fluorinated monoclinic HfO2(-111), with 18.3 F per nm², reaction Hf* + 4 F* + iPrOH(g) → Hf vacancy + HfF3(OiPr)(g) + HF(g) at a top Hf atom (originally bonded to 6 F; already out on the surface, 6.3 Å from its lattice site), in a rebuilt form of the surface, 1.31 nm² cell; RPBE//r²SCAN+rVV10 (remark: r2SCAN+rVV10 missed its lab check on which materials etch; the surface has many rebuilt forms, and lower ones may exist; the surface is metastable, as it has a lower form); ΔE_rxn per atom removed (overall reaction) 1.31 eV
ScF3(100) at its sixfold site, reaction Sc* + 3 F* + PMe3(g) → Sc vacancy + ScF3(PMe3)(g) at a top Sc atom (originally bonded to 6 F), 1.62 nm² cell; rev-vdW-DF2//r²SCAN+rVV10 (remark: not checked against measurements; includes a rearrangement of the surface; the vacancy's form may be peculiar to r2SCAN+rVV10); ΔE_rxn per atom removed (overall reaction) 3.06 eV
SnF4(001) slab, reaction Sn* + 4 F* + NH3(g) → Sn vacancy + SnF3(NH2)(g) + HF(g) at a top Sn atom (originally bonded to 6 F), 1.65 nm² surface cell; rev-vdW-DF2//r²SCAN+rVV10 (remark: r2SCAN+rVV10 missed its lab check on which materials etch); ΔE_rxn per atom removed (overall reaction) 3.55 eV
α-AlF3(01-12) at its fivefold site, reaction Al* + 3 F* + 2 N2H4(g) → Al vacancy + AlF3(N2H4)2(g) at a top Al atom (originally bonded to 5 F), 1.92 nm² cell; rev-vdW-DF2//r²SCAN+rVV10 (remark: not checked against measurements); ΔE_rxn per atom removed (overall reaction) 2.07 eV
bulk MnCl2 [R-3m], etch reaction MnCl2(s) + 2 CF3COOH(g) → Mn(CF3COO)2(g) + 2 HCl(g); RPBE//r²SCAN+rVV10 (remark: only r2SCAN+rVV10 has a lab check's verdict); ΔE_rxn per atom removed (overall reaction) 1.44 eV
HfF4(-111) slab, reaction Hf* + 4 F* + 4 Zn(C2H5)2(g) → Hf vacancy + Hf(C2H5)4(g) + 4 ZnF(C2H5)(g) at a top Hf atom (originally bonded to 6 F), 1.78 nm² surface cell; rev-vdW-DF2//r²SCAN+rVV10 (remark: r2SCAN+rVV10 missed its lab check on which materials etch); ΔE_rxn per atom removed (overall reaction) 7.17 eV
CuCl bulk phase [F-43m], etch reaction CuCl(s) + en(g) → CuCl(en)(g) (en = ethylenediamine); rev-vdW-DF2//r²SCAN+rVV10 (remark: only r2SCAN+rVV10 has a lab check's verdict); ΔE_rxn per atom removed (overall reaction) 0.24 eV
LaCl3 bulk phase [P63/m], etch reaction LaCl3(s) + H2(g) → LaHCl2(g) + HCl(g); ωB97M-V//r²SCAN+rVV10 (remark: only r2SCAN+rVV10 has a lab check's verdict); ΔE_rxn per atom removed (overall reaction) 6.18 eV
SnO2 bulk phase [P42/mnm], etch reaction SnO2(s) + 4 CF3COOH(g) → Sn(CF3COO)4(g) + 2 H2O(g); rev-vdW-DF2//r²SCAN+rVV10 (remark: only r2SCAN+rVV10 has a lab check's verdict); ΔE_rxn per atom removed (overall reaction) 0.42 eV
MgCl2(10-14) slab, reaction Mg* + 2 Cl* + dmpe(g) → Mg vacancy + MgCl2(dmpe)(g) (dmpe = 1,2-bis(dimethylphosphino)ethane) at a top Mg atom (originally bonded to 5 Cl), 1.56 nm² surface cell; rev-vdW-DF2//r²SCAN+rVV10 (remark: not checked against measurements); ΔE_rxn per atom removed (overall reaction) 1.40 eV
fluorinated bixbyite In2O3(111) with 3.4 F/nm², reaction In* + 3 F* + 2 Hdmae(g) → In vacancy + InF(dmae)2(g) + 2 HF(g) (dmae = 2-dimethylaminoethoxide) at a top In atom (originally bonded to 3 O and 3 F), 1.78 nm² surface cell; rev-vdW-DF2//r²SCAN+rVV10 (remark: r2SCAN+rVV10 missed its lab check on which materials etch); ΔE_rxn per atom removed (overall reaction) 4.36 eV
β-ZrF4(100) with one added ZrF4 unit, reaction Zr* + 4 F* + 3 Htfac(g) → ZrF(tfac)3(g) + 3 HF(g) (tfac = trifluoroacetylacetonate) at the added Zr atom (originally bonded to 6 F), 1.54 nm² cell; rev-vdW-DF2//r²SCAN+rVV10 (remark: r2SCAN+rVV10 missed its lab check on which materials etch); ΔE_rxn per atom removed (overall reaction) 1.32 eV